Crystal & Space group & Case & Theory & Density of states within about 0.2 eV of the Fermi energy [states/eV per atom] & Largest on-site spin moment [μB] \\
\hline
Ag3CuRu2 & Amm2 & -0.75% biaxial strain in the (001) plane & LDA & 1.328 & 0.003 \\